Task: estimate the r2SCAN+rVV10 result for Ba3AsP (P21/c, #14).
Answer: shear modulus 13.5 GPa, Young's modulus E 35.3 GPa, Poisson ratio 0.31, crystal density 4.63 g cm⁻³, bulk modulus B 29.5 GPa and elastic anisotropy (universal index) 0.48

Task: estimate the DFT (r2SCAN) result for Au4GaSb (P-1).
Answer: shear modulus 12.5 GPa, Young's modulus E 35.8 GPa, Poisson ratio 0.43, crystal density 13.7 g cm⁻³, bulk modulus B 78.6 GPa and elastic anisotropy (universal index) 6.6

Q: What does DFT (r2SCAN) give for SrNiPt intermetallic (P63/mmc, #194)?
A: The shear modulus is 38.8 GPa, the Young's modulus E is 101 GPa, the Poisson ratio is 0.30, the crystal density is 8.74 g cm⁻³, the bulk modulus B is 78.3 GPa and the elastic anisotropy (universal index) is 0.48.

Q: What does r2SCAN+rVV10 give for Sr4YSe5 (I4/m)?
A: The shear modulus is 34.6 GPa, the Young's modulus E is 85.3 GPa, the Poisson ratio is 0.23, the crystal density is 4.85 g cm⁻³, the bulk modulus B is 53.5 GPa and the elastic anisotropy (universal index) is 0.98.

Q: What does DFT (r2SCAN) give for Y2B3C2 (Cmmm, #65)?
A: The shear modulus is 62.1 GPa, the Young's modulus E is 164 GPa, the Poisson ratio is 0.32, the crystal density is 4.59 g cm⁻³, the bulk modulus B is 152 GPa and the elastic anisotropy (universal index) is 19.

Q: What does DFT (r2SCAN) give for CaY3Pd4 intermetallic (P4/mmm, #123)?
A: The shear modulus is 32.2 GPa, the Young's modulus E is 85.7 GPa, the Poisson ratio is 0.33, the crystal density is 7.10 g cm⁻³, the bulk modulus B is 85.0 GPa and the elastic anisotropy (universal index) is 0.05.

Task: estimate the DFT (r2SCAN) result for Sr2Fe3O3Se2 (Pbam).
Answer: shear modulus 43.0 GPa, Young's modulus E 110 GPa, Poisson ratio 0.28, crystal density 5.76 g cm⁻³, bulk modulus B 78.3 GPa and elastic anisotropy (universal index) 0.87

Task: estimate the r2SCAN+rVV10 result for C3H12Ga2N2Se7 (P21, #4).
Answer: shear modulus 7.9 GPa, Young's modulus E 20.7 GPa, Poisson ratio 0.31, crystal density 3.40 g cm⁻³, bulk modulus B 17.7 GPa and elastic anisotropy (universal index) 0.63